{"formula": "NiRh2Zn3", "sg": "P4/mmm", "case": "on the lattice of NiAu2Zn3", "xc": "PBEsol", "bulk resistivity at room temperature [μΩ cm]": 10.5}
{"formula": "CaCuGeSi2", "sg": "I4mm", "xc": "PBEsol", "bulk resistivity at room temperature [μΩ cm]": 16.5}
{"formula": "ZrHf2W", "sg": "P4/mmm", "xc": "PBEsol", "remark": "doubtful", "bulk resistivity at room temperature [μΩ cm]": 53.8}
{"formula": "HfTiCN", "sg": "R3m", "case": "on the lattice of VTiCN", "xc": "PBEsol", "bulk resistivity at room temperature [μΩ cm]": 6.8}
{"formula": "V4GaGe", "sg": "P4/mmm", "xc": "PBEsol", "bulk resistivity at room temperature [μΩ cm]": 32.9}
{"formula": "TiHfN2", "sg": "R-3m", "xc": "PBEsol", "bulk resistivity at room temperature [μΩ cm]": 16.8}
{"formula": "IrAu3", "sg": "I4/mmm", "xc": "PBEsol", "bulk resistivity at room temperature [μΩ cm]": 15.4}
{"formula": "L12 niobium trialuminide", "xc": "r2SCAN", "bulk resistivity at room temperature [μΩ cm]": 22.3, "experiment": "NbAl3 (I4/mmm): resistivity = 49 μΩ cm (293 K)"}
{"formula": "VCuAl2", "sg": "P4/mmm", "case": "on the lattice of VPtAl2", "xc": "r2SCAN", "bulk resistivity at room temperature [μΩ cm]": 11.2}
{"formula": "ZrAuIn", "sg": "P63mc", "xc": "PBEsol", "bulk resistivity at room temperature [μΩ cm]": 42.4}
{"formula": "TiTaAl4", "sg": "Amm2", "xc": "PBEsol", "bulk resistivity at room temperature [μΩ cm]": 16.5}
{"formula": "BaScSi", "sg": "P4/nmm", "xc": "PBEsol", "bulk resistivity at room temperature [μΩ cm]": 74.8}
{"formula": "Ti5AgAl4", "sg": "P4/mmm", "xc": "PBEsol", "bulk resistivity at room temperature [μΩ cm]": 24.9}
{"formula": "Ir2RhCu", "sg": "Pmm2", "xc": "r2SCAN", "bulk resistivity at room temperature [μΩ cm]": 13.2}
{"formula": "ScZrNi4Ga2", "sg": "P-6m2", "case": "on the lattice of LaZrNi4Ga2", "xc": "PBEsol", "bulk resistivity at room temperature [μΩ cm]": 32.1}
{"formula": "Sc3Ir2In3", "sg": "P-62m", "xc": "PBEsol", "bulk resistivity at room temperature [μΩ cm]": 24.0}
{"formula": "Hf2AlC", "sg": "R-3m", "xc": "r2SCAN", "bulk resistivity at room temperature [μΩ cm]": 17.3}
{"formula": "Ta3NbC2", "sg": "Pm", "xc": "PBEsol", "bulk resistivity at room temperature [μΩ cm]": 17.4}
{"formula": "ZnScZr2", "sg": "P4mm", "xc": "PBEsol", "bulk resistivity at room temperature [μΩ cm]": 96.7}
{"formula": "Zr2TaSi2", "sg": "P4/mbm", "xc": "r2SCAN", "bulk resistivity at room temperature [μΩ cm]": 15.2}
{"formula": "HfNiP", "sg": "P6_3/mmc", "xc": "PBEsol", "bulk resistivity at room temperature [μΩ cm]": 35.9}
{"formula": "MgCu", "sg": "P4/mmm", "xc": "r2SCAN", "bulk resistivity at room temperature [μΩ cm]": 4.0}
{"formula": "Sr2Ag2Al", "sg": "Immm", "xc": "r2SCAN", "bulk resistivity at room temperature [μΩ cm]": 29.0}
{"formula": "AlB2 (aluminum diboride)", "sg": "P6/mmm", "xc": "PBEsol", "bulk resistivity at room temperature [μΩ cm]": 3.6}